Computed values

Formula; Symmetry; Case; Functional; Remark; Result
clean (001) surface of monoclinic ZrO₂; -; ordered monolayer of the amine C12H27N (R-NH2 → RNH2*, R = dodecyl), surface density 2.48 molecules per nm², 2 in each cell; BEEF-vdW on rev-vdW-DF2 geometries; "this kind of calculation missed its lab check; such changes were mostly too negative; the surface may rebuild to a lower form; includes a rearrangement of the surface"; ΔWF upon coating (vacuum-level offset, band bending not included) -1.45 eV
H-terminated Ge(111) (one H per top Ge atom) with 7.2 H per nm² replaced by Br; -; cell area 1.25 nm²; rev-vdW-DF2//r2SCAN+rVV10; r2SCAN+rVV10 missed its lab check on level shifts; vacuum potential energy step change from the unmodified surface, relative to the deep-slab potential 1.16 eV
α-quartz SiO₂; P3₂21, #154; pair made of Al on the Si site and a K interstitial (Al_Si–Kᵢ), charge +1, spin 1/2, about C1 symmetry, nucleus: K with 8 O at 2.42 to 3.09 Å, part of the defect, 3.24 Å from the atom with the most spin; DD-PBE0 on HSE06 geometries; HSE06, which gave the structure, may spread the hole too far; "e²qQ/h of ³⁹K -5.94 MHz; spin-up minus spin-down electron count in the atom's Voronoi cell -0.001 electrons"
ScAl; Pm-3m, #221; vacancy-mediated migration of Sb, Al-site species + V_Al pair, chemical-potential range cut off by elemental precipitation or spontaneous vacancies, stability against other compounds not imposed; r²SCAN; "this method missed its lab check; the whole cell distorts, so it may depend on the cell's size; an upper bound; diffusion in real samples may be far faster"; "Sc-rich activation energy for diffusion via equilibrium vacancies 2.74 eV; Al-rich activation energy for diffusion via equilibrium vacancies 3.72 eV"